{"compound": "H interstitial in 3:1:2 (In:Mg:Zn) amorphous In-Mg-Zn oxide", "system": "11 potential electron traps sampled, Fermi level at the conduction band bottom", "method": "HSE06 (relaxed in HSE06)", "remark": "a learned potential made the glass; not checked against measurements", "proportion of sites with equilibrium charge state +1 [%]": 100}
{"compound": "interstitial H in amorphous Ga-Sn oxide (Ga:Sn = 1:1)", "system": "12 sampled sites that can trap electrons, Fermi level at the conduction band minimum", "method": "r²SCAN", "remark": "a learned potential made the glass; not checked against measurements", "proportion of sites with equilibrium charge state +1 [%]": 100}